Calculated properties

| Compound | Space group | Method | Formation energy [eV per atom] |
|---|---|---|---|
| monoclinic ordered Hf0.25Zr0.75Si2 | Cm, #8 | r2SCAN | -0.64 |
| tetragonal ordered AgFeRh4Al0.5Ga1.5 | I4/mmm, #139 | PBEsol | -0.35 |